Computed values

crystal	space group	case	theory	remark	result
silicon-rich hydrogenated amorphous silicon nitride (SiN:H) with 13% H (modelled as Si52N56H16)	-	one Ar atom, at one cell's lowest site, centred 2.57 Å from the nearest atom of the undisturbed glass, closest contact Ar to H 2.66 Å	r²SCAN on r²SCAN+rVV10 geometries	not checked against measurements; the glass is a bond-switching model	insertion energy (from the gas phase, negative when bound) 0.06 eV
orthorhombic molybdenum mononitride	Pnma	Zr-on-Mo substitution, chemical potentials bounded by the elemental phases or spontaneous vacancy formation, competing compounds not considered	PBEsol on r²SCAN geometries	not checked against measurements; the perfect host can distort, which makes this less sure	Zr impurity formation energy in the Mo-rich limit, referenced to bulk Zr -1.83 eV; Zr impurity formation energy in the N-rich limit, referenced to bulk Zr -2.90 eV
cubic trinickel silicide	Pm-3m	Zr-on-Ni substitution	optB86b-vdW on r²SCAN geometries	not checked against measurements	defect formation energy of dissolved Zr, chemical potentials fixed by bulk Zr and bulk Ni 0.82 eV
TiSi2	Cmcm	Mo on Ti's site	r²SCAN	not checked against measurements	defect formation energy of dissolved Mo, chemical potentials fixed by bulk Mo and bulk Ti 1.33 eV
orthorhombic titanium monosilicide	Pnma	La-on-Si substitution, chemical potentials bounded by the elemental phases or spontaneous vacancy formation, competing compounds not considered	r²SCAN	not checked against measurements	La impurity formation energy in the Ti-rich limit, referenced to bulk La 3.57 eV; La impurity formation energy in the Si-rich limit, referenced to bulk La 5.18 eV
borosilicate glass with an atomic ratio B:Si = 4:15 (modeled as Si30B8O72)	-	one He atom, most stable location in one simulation box, center-to-nearest-atom distance in undisturbed glass: 3.28 Å, shortest contact: He···O 3.28 Å	rev-vdW-DF2 on r²SCAN+rVV10 geometries	not checked against measurements; the glass is a bond-switching model	insertion energy (from the gas phase, negative when bound) -0.06 eV
hexagonal zirconium boride	P6/mmm	Si-on-B substitution	r²SCAN	not checked against measurements; may not be converged with the cell's size	defect formation energy of dissolved Si, chemical potentials fixed by bulk Si and bulk B 2.20 eV
tetragonal Nb4N3	I4/mmm	F bound to the Nb vacancy, lowest in energy of the symmetry-distinct Nb sites, F coordination: 5 Nb + 12 N, incl. vacancy formation, reference states: gaseous F2 for F, pure element for the removed Nb	RPBE on rescaled r²SCAN geometries	not checked against measurements	dissolution energy neglecting zero-point vibrations -1.16 eV; solution energy with zero-point vibrational energy (ZPVE) evaluated at the r2SCAN level -1.15 eV
interstitial Ir in amorphous GeS2	-	defect charge +3, EF at mid-gap, mean over cells (lowest-energy site in each)	DD-PBE0 on r²SCAN geometries	not checked against measurements; a learned potential made the glass; the guest binds to a flaw of the glass in some cells	solution energy relative to a free iridium atom -3.48 eV
cubic hafnium(III) nitride	Fm-3m	K-on-Hf substitution	r²SCAN	not checked against measurements	defect formation energy of dissolved K, chemical potentials fixed by bulk K and bulk Hf 3.66 eV
interstitial W atom in organosilicate glass (SiCOH) with one methyl per three Si atoms	-	charge 0 e, most stable site in each amorphous cell, cell-averaged	PBEsol on r²SCAN geometries	not checked against measurements; the glass is a bond-switching model	E_sol (ref. bulk W) 5.79 eV; solution energy relative to a free tungsten atom -3.36 eV
interstitial Ir atom in densified a-SiO2	-	defect charge -1, EF at mid-gap, mean over cells (lowest-energy site in each)	PBEsol on r²SCAN geometries	not checked against measurements; the glass is a bond-switching model	E_sol (ref. bulk Ir) 5.53 eV; solution energy relative to a free iridium atom -2.84 eV
cubic IrAl	Pm-3m	interstitial Br atom, energetically most favorable site, gaseous Br2 as the Br reservoir	PBEsol on rescaled r²SCAN geometries	not checked against measurements; the real crystal is probably full of vacancies, unlike this ideal one; the small cell strains the interstitial, raising its energy	dissolution energy neglecting zero-point vibrations 10.11 eV; solution energy with zero-point vibrational energy (ZPVE) evaluated at the r2SCAN level 10.15 eV
cubic nickel disilicide	Fm-3m	Co-on-Ni substitution, chemical potentials bounded by the elemental phases or spontaneous vacancy formation, competing compounds not considered	PBEsol on r²SCAN geometries	not checked against measurements	Co impurity formation energy in the Ni-rich limit, referenced to bulk Co -0.72 eV; Co impurity formation energy in the Si-rich limit, referenced to bulk Co -2.08 eV
an extra Rh atom in amorphous ZnSnO3	-	charge -1, Fermi level at mid-gap, mean over cells' lowest sites	HSE06 on r²SCAN geometries	not checked against measurements; a learned potential made the glass; charge or spin leaves the guest in some cells; an electronic state is unsure	solution energy relative to a free rhodium atom -1.31 eV
interstitial Mo in amorphous GeSe	-	defect charge +4, EF at mid-gap, mean over cells (lowest-energy site in each)	r²SCAN+rVV10 on r²SCAN geometries	not checked against measurements; a learned potential made the glass; charge or spin leaves the guest in some cells	E_sol (ref. bulk Mo) 1.84 eV; solution energy relative to a free molybdenum atom -4.14 eV